Within r2SCAN, AlAsO4 in Cmmm is found to have an electron band mass of 0.34 mₑ.

Within r2SCAN, SrMgPaN3 in P21/m is found to have an electron band mass of 3.10 mₑ.